DFT results

* TaNbW2S4Se4 in Pm, (2,2) superlattice: r2SCAN+D3(BJ) electronic density of states near the Fermi level (within about 0.4 eV) 0.400 states/eV per atom
* NbOS, free-standing 2D crystal: PBE+D3(BJ) lattice constant a 3.132 angstrom, average nearest-neighbor distance 2.216 angstrom, height difference Δz between the highest and lowest atoms 2.724 angstrom